According to HSE06, Sc2PbSb (Cmcm) has an electronic DOS in a window of about ±0.2 eV centered on the Fermi energy of 0.293 states/eV per atom, a modulus of rigidity (Hill average) of 33.15 GPa, a VRH Young's modulus of 85.77 GPa, a Poisson's ratio (Voigt–Reuss–Hill average) of 0.293, a polycrystalline longitudinal sound velocity of 4.054 km/s and a speed of sound (shear waves, polycrystal) of 2.192 km/s.
According to PET-MAD-S 1.6 (machine-learned potential), Zn₂CdPb₄STe₆ (#8) (remark: without LO-TO splitting) has a highest-frequency Γ mode without LO–TO splitting of 239 1/cm.
At the MN12-SX level, SeTe (#12) (ε_biax = -1% in the (001) plane) shows a calculated E_gap of 0.00 eV. As measured, unstrained Se0.5Te0.5 (alloy, P3121) has an optical gap of 0.75 eV (approximate, nominal composition, optical absorption).
According to GGA-PBEsol, Na₄TiVF₁₀ (#12) has a mean bond length between the Na site and its 6 nearest neighbours of 2.396 Å.
According to MACE-MPA-0 (machine-learned potential), MoCo₄Al₅ (#123) has a modulus of rigidity (Hill average) of 88.40 GPa, a VRH Young's modulus of 226.7 GPa, a c11 of 282.3 GPa, a c12 of 131.3 GPa, a c13 of 137.0 GPa and a c33 of 203.3 GPa.
According to HSE06, Mg₅RhZn (#123) has an electronic DOS in a window of about ±0.2 eV centered on the Fermi energy of 0.370 states/eV per atom.
According to r²SCAN, CoPt₃Mn₄ (#12) (remark: not the ground state) has a mean bond length between the Mn site and its 12 nearest neighbours of 2.745 Å.
At the OFR2 level, silver antimony telluride (AgSbTe₂) (#65) shows an electronic DOS in a window of about ±0.2 eV centered on the Fermi energy of 0.407 states/eV per atom and a mean carrier speed at the Fermi energy of 7.718 10⁵ m/s.